Simulation summary

Crystal	Symmetry	System	Theory	Remark	Result
tetragonal LiCd2InTe4	I-42m, tetragonal	Si dopant on an In site (SiIn), 1 in 4	DFT-HSE06	doubtful	net spin moment of the cell 0.500 μB; largest spin moment on one atom 0.083 μB
tetragonal Nb4VGa3 (101)	I4/mcm, tetragonal	4.4 Å film	r2SCAN+SOC	doubtful: it includes the strain energy of another functional's geometry	surface energy 2.13 J/m²
rhombohedral Y8P3Te4Se	R-3m, rhombohedral	Lu dopant on an Y site (LuY) (next to 3 P and 3 Te), 1 in 16	optB88-vdW	-	density of states within about 0.4 eV of the Fermi level 0.377 states/eV per atom
monoclinic Si7C3	Cm, monoclinic	Al dopant on a Si site (AlSi) (site 4 of 7), 1 in 21	r2SCAN+D3(BJ)-ATM	doubtful: it includes the strain energy of another functional's geometry	substitution energy -0.35 eV
monoclinic Mg3Cd4S6Se	Cm, monoclinic	Au dopant on a Cd site (AuCd) (site 1 of 4), 1 in 8	DFT-r2SCAN	-	lattice constant a 13.65 Å; lattice constant b 4.103 Å; lattice constant c 12.24 Å; mean distance from the doped site to its 4 nearest neighbours 2.596 Å; change in volume per atom -0.917 %
orthorhombic CaSn2Te3 (010)	Immm, orthorhombic	9.4 Å film	HSE03	-	ionization potential 4.32 eV
tetragonal TiMo2Al2	P4/mbm, tetragonal	neutral interstitial B (B_i), 30-atom cell	DFT-PBEsol	-	density of states within about 0.4 eV of the Fermi level 0.524 states/eV per atom
tetragonal Ti2RuNiSb2 (110)	I-42d, tetragonal	4.2 Å film	TASK	-	electron affinity 3.38 eV
orthorhombic IrCuB	Fdd2, orthorhombic	-	DFT-PBEsol	-	density of states within about 0.4 eV of the Fermi level 0.232 states/eV per atom
orthorhombic MoPd2 (100)	Cmcm, orthorhombic	16.4 Å film	DFT-PBEsol	-	work function 5.14 eV
cubic Nb12CuPb3	Fm-3, cubic	-	PET-MAD-S 1.6 (machine-learned potential)	-	formation energy 0.05 eV per atom
BaBAsO5	P3121	neutral B interstitial, 24-atom cell	DSH	-	theoretical gap between filled and empty levels 4.143 eV; net spin moment of the cell 1 μB; largest spin moment on one atom 0.311 μB
SrMg2AuGa	I4mm	(100) surface, 8.9 Å film	TM	-	work function 3.42 eV
hexagonal YNi2In	P6_3/mmc, hexagonal	-	r2SCAN+rVV10	-	volume 17.4 Å³ per atom
monoclinic Cs3BAs2 (110)	C2/c, monoclinic	6.7 Å film	DFT (LDA)	doubtful: it includes the strain energy of another functional's geometry	surface energy 0.25 J/m²
rhombohedral ZrBrCl	R3m, rhombohedral	two-dimensional structure, 3 layers	rVV10	doubtful	electron affinity 4.10 eV